Calculations on tetragonal VNa2KO8 (I-42m, tetragonal) with DFT (PBEsol) yield a mean electronic dielectric constant ε∞ of 3.128 and a directionally averaged long-wavelength refractive index of 1.769.

With DFT (PBEsol), we obtain for orthorhombic P2Se5 (Fdd2, orthorhombic) a mean electronic dielectric constant ε∞ of 5.462 and a directionally averaged long-wavelength refractive index of 2.337.

Calculations on tetragonal AlGa2InAs4 (P-42m, tetragonal) with DFT (r2SCAN) (remark: doubtful) yield a mean electronic dielectric constant ε∞ of 10.89 and a directionally averaged long-wavelength refractive index of 3.300.

With DFT (PBEsol), we obtain for K2HgSiSSe3 (Cm) (remark: doubtful) a mean electronic dielectric constant ε∞ of 5.899 and a directionally averaged long-wavelength refractive index of 2.429.

Calculations on cubic Na3TeF (Pm-3m, cubic) (uniaxial strain ∥ [111]: +3.6%) with EV93 yield a mean electronic dielectric constant ε∞ of 3.858, a directionally averaged long-wavelength refractive index of 1.964 and a refractive index difference ne − no of 0.029.

Calculations on BaInP (P3m1) with DFT (PBEsol) (remark: doubtful) yield a mean electronic dielectric constant ε∞ of 15.13 and a directionally averaged long-wavelength refractive index of 3.890.

With DFT (r2SCAN), we obtain for tetragonal Na2CsSbSe4 (I-42m, tetragonal) a mean electronic dielectric constant ε∞ of 4.088 and a directionally averaged long-wavelength refractive index of 2.022.

Calculations on tetragonal Ga2Te5 (I4/m, tetragonal) ([001] axis strained by +2.4%, remaining dimensions unchanged) with DFT (PBEsol) (remark: doubtful) yield a mean electronic dielectric constant ε∞ of 16.65 and a directionally averaged long-wavelength refractive index of 4.080.

With r2SCAN+D3(BJ), we obtain for Rb3NbSe3Te (R3m) a mean electronic dielectric constant ε∞ of 4.271, a directionally averaged long-wavelength refractive index of 2.067 and a refractive index difference ne − no of -0.002.

With DFT (r2SCAN), we obtain for triclinic AuPbSnI7 (P1, triclinic) (remark: doubtful) a mean electronic dielectric constant ε∞ of 7.140 and a directionally averaged long-wavelength refractive index of 2.672.

With r2SCAN+D4, we obtain for rhombohedral ordered Mg0.8Zn0.2Se (R3m, rhombohedral) (6 GPa) a mean electronic dielectric constant ε∞ of 4.653, a directionally averaged long-wavelength refractive index of 2.157 and a refractive index difference ne − no of -0.028.

With r2SCAN+D3(BJ), we obtain for SrBiBS4 (C2/m) a mean electronic dielectric constant ε∞ of 6.133 and a directionally averaged long-wavelength refractive index of 2.477.

Calculations on tetragonal ordered Mg0.4Zn0.6O (I-4m2, tetragonal) with DFT (PBEsol) yield a mean electronic dielectric constant ε∞ of 4.114, a directionally averaged lattice thermal conductivity κL at 300 K of 27.33 W m-1 K-1, a phonon thermal conductivity perpendicular to the c-axis at 300 K of 31.73 W m-1 K-1, a Tr(κL)/3 at 300 K with zero isotopic mass variance of 29.27 W m-1 K-1 and a directionally averaged long-wavelength refractive index of 2.028.

Calculations on CsCuCdSe2 (Cmme) with AK13 yield a mean electronic dielectric constant ε∞ of 4.330 and a directionally averaged long-wavelength refractive index of 2.081.

Calculations on monoclinic Sc3K3TeSe5 (Cm, monoclinic) with DFT (r2SCAN) yield a mean electronic dielectric constant ε∞ of 5.999 and a directionally averaged long-wavelength refractive index of 2.449.

Calculations on Si2S3O (C2) with r2SCAN+D3(BJ)-ATM yield a mean electronic dielectric constant ε∞ of 4.176 and a directionally averaged long-wavelength refractive index of 2.043.

Calculations on orthorhombic ZrLi2GeN2O2 (Pmm2, orthorhombic) with DFT (PBEsol) (remark: doubtful) yield a mean electronic dielectric constant ε∞ of 6.625 and a directionally averaged long-wavelength refractive index of 2.574.

Calculations on rhombohedral ordered GaP0.2As0.8 (R3m, rhombohedral) with DFT (PBEsol) (remark: doubtful) yield a mean electronic dielectric constant ε∞ of 13.23, a directionally averaged lattice thermal conductivity κL at 300 K of 29.27 W m-1 K-1, a phonon thermal conductivity perpendicular to the c-axis at 300 K of 31.88 W m-1 K-1, a lattice thermal conductivity parallel to c (300 K) of 24.06 W m-1 K-1, a Tr(κL)/3 at 300 K with zero isotopic mass variance of 29.81 W m-1 K-1 and a directionally averaged long-wavelength refractive index of 3.637. In the lab, GaP0.2As0.8 (alloy, F-43m) shows a thermal conductivity of 0.2 W/(cm K), or 20 W/(m K) (polycrystal, 273 K, Te-, Se- or Si-doped, n = 2-4e18 cm-3).

With DFT (PBEsol), we obtain for orthorhombic Ag3PS4 (Pmn21, orthorhombic) (under biaxial strain of +1% in the (100) plane) (remark: doubtful) a mean electronic dielectric constant ε∞ of 7.853 and a directionally averaged long-wavelength refractive index of 2.802.

With DFT (PBEsol), we obtain for rhombohedral TlCsO2 (R-3m, rhombohedral) (remark: doubtful) a mean electronic dielectric constant ε∞ of 5.689 and a directionally averaged long-wavelength refractive index of 2.385.

Calculations on tetragonal ordered Cd0.5Zn0.5Se (P-4m2, tetragonal) (under biaxial strain of +2% in the (001) plane) with DFT (PBEsol) (remark: doubtful) yield a mean electronic dielectric constant ε∞ of 8.635 and a directionally averaged long-wavelength refractive index of 2.939.

Calculations on tetragonal CuScSe2 (P-421m, tetragonal) (lattice fixed to that of ScCuS2) with GAM (remark: doubtful) yield a mean electronic dielectric constant ε∞ of 12.77 and a directionally averaged long-wavelength refractive index of 3.573.

With DFT (r2SCAN), we obtain for tetragonal TaRb2FrO4 (I-42m, tetragonal) ((001) in-plane biaxial strain of +2%, no out-of-plane cell relaxation) a mean electronic dielectric constant ε∞ of 2.656, a directionally averaged long-wavelength refractive index of 1.630 and a refractive index difference ne − no of 0.003.

Calculations on Zr3TiN4O2 (Amm2) with DFT (PBEsol) (remark: doubtful: it relaxed to a cell whose proportions differ from the given one's by over 8%) yield a mean electronic dielectric constant ε∞ of 6.561 and a directionally averaged long-wavelength refractive index of 2.561.

With DFT (PBEsol), we obtain for orthorhombic ZnSrO2 (Cmcm, orthorhombic) a mean electronic dielectric constant ε∞ of 4.301, a directionally averaged long-wavelength refractive index of 2.074 and a lowest Γ-point phonon frequency excluding acoustic modes (imaginary reported as negative) of -32.65 1/cm.

Calculations on KNaHOCl (Pm) with DFT (PBEsol) yield a mean electronic dielectric constant ε∞ of 2.471 and a directionally averaged long-wavelength refractive index of 1.572.

Calculations on α-GaAgO2 (R-3m, rhombohedral) with DFT (r2SCAN) (remark: doubtful) yield a mean electronic dielectric constant ε∞ of 5.572 and a directionally averaged long-wavelength refractive index of 2.361.

Calculations on monoclinic VLiO3 (Cm, monoclinic) with PBEsol+U yield a mean electronic dielectric constant ε∞ of 2.891 and a directionally averaged long-wavelength refractive index of 1.700.

With DFT (LDA), we obtain for trigonal H2AsPZrO6 (P3, trigonal) a mean electronic dielectric constant ε∞ of 3.503, a directionally averaged long-wavelength refractive index of 1.872 and a refractive index difference ne − no of -0.114.

With DFT (PBEsol), we obtain for cubic InIrZrMg (F-43m, cubic) (uniaxial strain ∥ [110]: -1.5%) (remark: doubtful) a mean electronic dielectric constant ε∞ of 20.32 and a directionally averaged long-wavelength refractive index of 4.508.

With r2SCAN+D3(BJ)-ATM, we obtain for tetragonal NbCs2O3F (I4mm, tetragonal) (lattice fixed to that of Rb2NbO3F) a mean electronic dielectric constant ε∞ of 4.006, a directionally averaged long-wavelength refractive index of 2.002 and a refractive index difference ne − no of -0.232.

With DFT (PBEsol), we obtain for SrSc2O4 (Fd-3m) a mean electronic dielectric constant ε∞ of 4.175, a directionally averaged long-wavelength refractive index of 2.043 and a refractive index difference ne − no of 0.000.